Calculated properties

Q: What does HSE06, of the electrons alone, at long wavelengths give for Ti3Ge2O10 in Cmm2?
A: The optical birefringence is 0.176 and the n is 2.267.

Task: estimate the r2SCAN, of the electrons alone, at long wavelengths result for orthorhombic Lu2TiO5 in Cmcm.
Answer: optical birefringence 0.068 and n 2.040